Computed values

Within r2SCAN+rVV10 shifted to the HSE06 gap, SnCaSr₂Se₄ (P2/m) is found to have a refractive index at 589 nm (at 7° from a) of 2.78, a refractive index at 589 nm (nearly perpendicular to the ab plane) of 2.83 and a refractive index at 589 nm (along b) of 2.84.
Within r2SCAN shifted to the HSE06 gap, AmBiO₂Cl₂ (P4mm) is found to have a refractive index at 589 nm (across c) of 2.19 and a refractive index at 589 nm (along c) of 2.08.
Within r2SCAN+U shifted to the HSE06 gap, double perovskite ReCoCa₂O₆ is found to have a refractive index at 589 nm (along b) of 1.59, a refractive index at 589 nm (nearly perpendicular to the ab plane) of 1.68 and a refractive index at 589 nm (at 7° from a) of 2.16.
Within r2SCAN shifted to the HSE06 gap, RbBa2OsO5 (Immm) is found to have a refractive index at 589 nm (along a) of 2.78, a refractive index at 589 nm (along b) of 2.13 and a refractive index at 589 nm (along c) of 2.21.
Within r2SCAN+rVV10 shifted to the HSE06 gap, PtHBr (Ama2) is found to have a refractive index at 589 nm (along a) of 3.56, a refractive index at 589 nm (along b) of 3.04 and a refractive index at 589 nm (along c) of 2.38.
C₁₁H₁₁N₃O₂S (P1̄) was studied in r2SCAN+rVV10 shifted to the HSE06 gap, where its refractive index at 589 nm (at 16° from b) equals 1.73, its refractive index at 589 nm (at 46° from a) equals 1.79 and its refractive index at 589 nm (at 44° from c) equals 1.89.
C5H5CoN5O3 (P-1) was studied in r2SCAN+rVV10 shifted to the HSE06 gap, where its refractive index at 589 nm (at 31° from c) equals 1.62, its refractive index at 589 nm (at 34° from a) equals 2.06 and its refractive index at 589 nm (at 47° from b) equals 2.29.
C₂₆H₂₂CuN₄O₁₀ (P1̄) was studied in r2SCAN+rVV10 shifted to the HSE06 gap, where its refractive index at 589 nm (at 28° from b) equals 1.62, its refractive index at 589 nm (at 37° from c) equals 1.76 and its refractive index at 589 nm (at 42° from a) equals 1.90.